Simulation summary

formula; symmetry; case; method; remark; result
gas-phase dissociative ionization e⁻ + Zn(CH2tBu)Cl → ZnCl + CH2tBu⁺ (rearranged) + 2 e⁻; -; -; B2GP-PLYP-D3(BJ)//ωB97X-D3(BJ); not checked against measurements; thermochemical threshold energy at 0 K 9.52 eV
TiN(111)/Hf0.5Zr0.5O2/TiN(111) heterostructure with an orthorhombic Hf0.5Zr0.5O2 layer; -; "Zr atom (bonded to 5 O at 2.08 to 2.72 Å and 3 Ti at 2.96 to 3.48 Å; 2.7 Å into the orthorhombic Hf0.5Zr0.5O2 from the electrode's outer plane that the polarization points towards) in a stack"; LAK ΔSCF on r2SCAN geometries; "atoms' shifts narrowly missed their lab check; one small model of the interface; the stack's own moments are left out; a final state screened by an electron from the metal, up to 1 eV under the poorly screened one; the oxide's binding energies are probably too high"; difference of the Zr 3d binding energy from that of gaseous ZrF4 (the solid's counted from the Fermi level, and the gas's from the vacuum level) -10.14 eV
ruthenium monosilicide; Pm-3m; Cl hopping between interstitial positions; PBEsol + harmonic transition-state theory on rescaled r2SCAN geometries and vibrations; "not checked against measurements; the small cell strains the interstitial, raising its energy; the small cell strains the saddle, raising its energy; most of the impurity would be trapped at vacancies, so a measured diffusivity would be lower"; "log10 of the diffusivity in m²/s (100 °C) -14.2; log10 of the diffusivity in m²/s (400 °C) -10.8; log10 of the diffusivity in m²/s (800 °C) -9.3; activation energy of diffusion (Arrhenius slope at 400 °C) 0.56 eV; log10 of the diffusion prefactor D0 in m²/s (400 °C) -6.6"
a single Cu adatom on Cu(100); -; -; transition-state theory on r2SCAN+rVV10; "this method missed its lab check on barriers; the prefactor is assumed, and may be tenfold off"; "rate per path of exchange with a surface atom (25 °C) 0.0011 s⁻¹; rate per path of exchange with a surface atom (100 °C) 1.5 s⁻¹; rate per path of exchange with a surface atom (250 °C) 5300 s⁻¹; rate per path of exchange with a surface atom (400 °C) 490000 s⁻¹"
wurtzite AlN with Cr on 16.7% of the cation sites; -; stress-free, one quasi-random Al40Cr8N48 cell, single domain; HSE06; "the same calculation in r2SCAN+rVV10 missed its lab check; uncertain, as one strain is very soft"; "piezoelectric constant d33 11.7 pm/V; piezoelectric constant d31 -4.2 pm/V; piezoelectric constant d15 -1.0 pm/V"
Pbcn-phase Hf0.5Zr0.5O2; -; polar-phase (001) in-plane lattice, ε∥ = -3%, this phase in its lowest-energy epitaxial orientation, single quasirandom Hf16Zr16O64 supercell; r2SCAN; not checked against measurements; "shortest edge of the pseudocubic cell 4.899 Å; middle edge of the pseudocubic cell 5.109 Å; longest edge of the pseudocubic cell 5.818 Å"
Ti in place of one Si atom 0.6 Å below the Si-terminated C54-TiSi2(111) surface; -; axes a < b < c; r2SCAN+rVV10 on rescaled rev-vdW-DF2 geometries; "the same calculation in rev-vdW-DF2 missed its lab check on pure metals; the clean surface is partly reconstructed"; "substitution energy (Ti taken from solid Ti, Si returned to solid Si) 1.37 eV; segregation energy (from the like site 4.4 Å deep, negative if this site is favored) 0.62 eV"
elementary step N2O* + * → NO* + N* on Ir(111); -; -; optB88-vdW//rev-vdW-DF2; the same calculation in rev-vdW-DF2 missed its lab check; "activation barrier from the adsorbed reactant 0.37 eV; energy of the transition state relative to the gas-phase reactant -0.22 eV"